beta-SiC, H interstitial defect, charge -1; PBEsol; H–Si distance to the 4 nearest Si neighbors: 1.82 Å; H–Si bond-stretching force constant (4 nearest Si neighbours): 0.5 eV/Å²; H–C distance to the 6 nearest C neighbors: 2.23 Å; H–C bond-stretching force constant (6 nearest C neighbours): 2.8 eV/Å²
β-Si3N4 [P63/m], interstitial H, charge +1; HSE06; H–Si distance (4th to 6th nearest Si atoms): 2.45 Å; H–Si stretching force constant for the 4th to 6th nearest Si atoms: 2.2 eV/Å²; d(H–N) for the 3rd–5th nearest N atoms: 2.45 Å; H–N bond-stretching force constant k (3rd–5th closest N atoms): -0.3 eV/Å²